DFT results

r²SCAN predicts that BaAg₂PbSSe₃ (space group Cm) (lattice parameters set to BaAg₂GeSSe₃ values) has a mean distance to the nearest neighbour of 2.637 Å and a mean distance from the Pb site to its 4 nearest neighbours of 2.839 Å.

r²SCAN gives Hf8GaN4 (space group I4/m) (on the lattice of Ti8GaN4) a mean distance to the nearest neighbour of 2.148 Å and a mean distance from the Hf site to its 3 nearest neighbours of 2.123 Å.

r²SCAN gives lanthanum chromate(V) (space group C2/c) (lattice parameters set to LaMoO₄ values) a mean distance to the nearest neighbour of 1.842 Å and a mean distance from the Cr site to its 4 nearest neighbours of 1.722 Å.

r²SCAN gives CuPtNi₂Al₂ (space group Amm2) (+1.6% [001] uniaxial strain, lateral dimensions fixed) a mean distance to the nearest neighbour of 2.544 Å, a shortest distance from Cu to its first shell of neighbours of 2.564 Å and a longest distance from Cu to its first shell of neighbours of 2.678 Å.

HSE predicts that Ca₃In₂O₆ (space group I4/mmm) (lattice parameters set to Sr₃In₂O₆ values) has a mean distance to the nearest neighbour of 2.173 Å and a mean distance from the Ca site to its first shell of neighbours of 2.537 Å.

r²SCAN predicts that Cu₅AuAg₂In₆Sn₂ (space group Fmm2) (+2.4% biaxial strain parallel to (010), zero out-of-plane strain) has a mean distance to the nearest neighbour of 2.706 Å, a shortest distance from Ag to its first shell of neighbours of 2.704 Å and a longest distance from Ag to its first shell of neighbours of 3.216 Å.

r²SCAN gives V₂ZnO (space group Cmcm) (lattice parameters set to Ti₂ZnO values) a mean distance to the nearest neighbour of 2.167 Å and a mean distance from the V site to its first shell of neighbours of 2.112 Å.

HSE predicts that Rb₂CaMgSb₂ (space group P4̄m2) (lattice parameters set to Rb₂CaMgBi₂ values) has a mean distance to the nearest neighbour of 3.374 Å and a mean distance from the Sb site to its 4 nearest neighbours of 3.092 Å.

r²SCAN predicts that MgZnLa₂Ge₂ (space group Immm) (lattice parameters set to MgZnLa₂Sn₂ values) has a mean distance to the nearest neighbour of 3.143 Å and a mean distance from the Ge site to its 9 nearest neighbours of 3.191 Å.

r²SCAN gives Ni₂Au (space group P3̄m1) (lattice parameters set to Rh₂Au values) a mean distance to the nearest neighbour of 2.565 Å and a mean distance from the Ni site to its 12 nearest neighbours of 2.734 Å.

r²SCAN predicts that CaLaSe₂ (space group P4/mmm) (+1.5% biaxial strain parallel to (001), zero out-of-plane strain) has a mean distance to the nearest neighbour of 3.022 Å, a shortest distance from Ca to its first shell of neighbours of 3.022 Å and a longest distance from Ca to its first shell of neighbours of 3.061 Å.

GGA-PBEsol predicts that Ni12In2AlGa (space group I4/mmm) (-2.4% biaxial strain in the (001) plane, other dimensions held) has a mean distance to the nearest neighbour of 2.457 Å, a shortest distance from Ga to its first shell of neighbours of 2.444 Å and a longest distance from Ga to its first shell of neighbours of 2.499 Å.

GGA-PBEsol gives Fe₅Co₆Pb (space group Immm) (lattice parameters set to Fe₅Co₆Ga values) a mean distance to the nearest neighbour of 2.354 Å and a mean distance from the Pb site to its 8 nearest neighbours of 2.527 Å.

r²SCAN gives Ni₄AgSe₈ (space group F4̄3m) (+2.4% [111] uniaxial strain, lateral dimensions fixed) a mean distance to the nearest neighbour of 2.415 Å, a shortest distance from Ag to its first shell of neighbours of 2.519 Å and a longest distance from Ag to its first shell of neighbours of 2.529 Å.

r2SCAN+D3(BJ) predicts that ordered Bi₂S₀.₅Te₂.₅ (space group Cm) (+0.75% [010]/[001] shear strain) has a mean distance to the nearest neighbour of 2.987 Å, a shortest distance from Te to its first shell of neighbours of 3.039 Å and a longest distance from Te to its first shell of neighbours of 3.310 Å.

GGA-PBEsol predicts that Ba2GaTaO6 (space group I4/mmm) (on the lattice of Sr2GaTaO6) has a mean distance to the nearest neighbour of 2.126 Å and a mean distance from the Ba site to its 12 nearest neighbours of 2.785 Å.

HSE gives 36H-SiC (space group P3m1) (+6.75% shear strain between [0001] and [11-20]) a mean distance to the nearest neighbour of 1.864 Å, a shortest distance from C to its first shell of neighbours of 1.863 Å and a longest distance from C to its first shell of neighbours of 1.907 Å.

r²SCAN gives TiGe (space group Cmmm) (lattice parameters set to TiSi values) a mean distance to the nearest neighbour of 2.638 Å and a mean distance from the Ge site to its 12 nearest neighbours of 2.735 Å.

GGA-PBEsol gives MgZnV₂O₆ (space group Amm2) (120° spin-spiral state) a mean distance to the nearest neighbour of 1.819 Å.

r²SCAN gives ordered In₀.₇₅Ga₀.₂₅P (space group I4̄2m) (lattice parameters set to In₃GaAs₄ values) a mean distance to the nearest neighbour of 2.534 Å and a mean distance from the P site to its 4 nearest neighbours of 2.599 Å.

r2SCAN+D3(BJ) gives HfZrTiSe₆ (space group Cm) (lattice parameters set to HfZrTiS₆ values) a mean distance to the nearest neighbour of 2.571 Å and a mean distance from the Se site to its 3 nearest neighbours of 2.594 Å.

GGA-PBEsol predicts that RbVN2 (space group Fd-3m) (on the lattice of CsVN2) has a mean distance to the nearest neighbour of 2.205 Å and a mean distance from the Rb site to its 20 nearest neighbours of 3.497 Å.

GGA-PBEsol gives Fe2AlB2 (space group Cmmm) (+2.4% biaxial strain in the (001) plane, other dimensions held) a mean distance to the nearest neighbour of 2.032 Å, a shortest distance from Al to its first shell of neighbours of 2.330 Å and a longest distance from Al to its first shell of neighbours of 2.330 Å.

GGA-PBEsol gives LaCrCl₂F₄ (space group I4/mmm) (+2% biaxial strain parallel to (001), zero out-of-plane strain) a mean distance to the nearest neighbour of 2.081 Å, a shortest distance from Cl to its first shell of neighbours of 2.319 Å and a longest distance from Cl to its first shell of neighbours of 2.319 Å.